Calculated properties

- tetragonal ZrTi2NbN4 [P4mm]: MACE-MPA-0 (machine-learned potential) elastic stiffness c44 85.34 GPa, Hill-averaged Poisson ratio 0.305, longitudinal wave velocity of the polycrystalline aggregate 8.033 km/s, transverse sound velocity vt of the polycrystalline aggregate 4.257 km/s, Debye temperature derived from elastic moduli 642.3 K
- ilmenite cadmium metastannate: PET-OMAD-S (machine-learned potential) elastic stiffness c44 27.74 GPa, highest Γ-point phonon frequency of the simulation cell 588.2 cm⁻¹, Hill-averaged Poisson ratio 0.365, longitudinal wave velocity of the polycrystalline aggregate 5.216 km/s, transverse sound velocity vt of the polycrystalline aggregate 2.406 km/s, Debye temperature derived from elastic moduli 343.1 K; vs measured: CdSnO3 (perovskite structure, Pnma): longitudinal speed of sound = 6.33 km/s (polycrystal), transverse speed of sound = 3.38 km/s (polycrystal)